Calculated properties

compound & case & functional & remark & result \\
\hline
CC(O)CHCO* dissociation into OCCHCO* and C* on Rh(100) & - & harmonic transition-state theory on rev-vdW-DF2 & this method missed its lab check on barriers & log10 of the forward rate constant in s⁻¹ (200 °C) 5.5; log10 of the forward rate constant in s⁻¹ (300 °C) 7.0; log10 of the forward rate constant in s⁻¹ (400 °C) 8.0; log10 of the backward rate constant in s⁻¹ (300 °C, per site at unit coverages) 1.2 \\
reaction Ir(CH2CH)(acac)* → Ir(acac)* + CH2CH* on Ir(100) & acac: acetylacetonate & harmonic transition-state theory on rev-vdW-DF2 & this method missed its lab check on barriers & log10 of the forward rate constant in s⁻¹ (200 °C) 7.0; log10 of the forward rate constant in s⁻¹ (300 °C) 8.3; log10 of the forward rate constant in s⁻¹ (400 °C) 9.2; log10 of the backward rate constant in s⁻¹ (300 °C, per site at unit coverages) 4.9 \\
dissociation of adsorbed HCHO into adsorbed CH2 and O on CH2CHCHCH2-precovered Mo(110) (1.8 CH2CHCHCH2 per nm²) & 1.12 nm² surface supercell & harmonic transition-state theory on r2SCAN+rVV10//rev-vdW-DF2 & the same calculation in rev-vdW-DF2 missed its lab check on clean surfaces' barriers; the layer has a lower arrangement that the search missed & log10 of the forward rate constant in s⁻¹ (200 °C) 8.4; log10 of the forward rate constant in s⁻¹ (300 °C) 9.3; log10 of the forward rate constant in s⁻¹ (400 °C) 9.9; log10 of the backward rate constant in s⁻¹ (300 °C, per site at unit coverages) -7.5 \\
CH3CH2I* → CH3CHI* + H* on ethylbenzene-precovered Ru(0001) (1.3 molecules/nm²) & 1.59 nm² cell, PhEt: ethylbenzene & harmonic transition-state theory on optB88-vdW//rev-vdW-DF2 & the same calculation in rev-vdW-DF2 missed its lab check on clean surfaces' barriers; further bonds break past the saddle & log10 of the forward rate constant in s⁻¹ (200 °C) -0.2; log10 of the forward rate constant in s⁻¹ (300 °C) 2.1; log10 of the forward rate constant in s⁻¹ (400 °C) 3.7 \\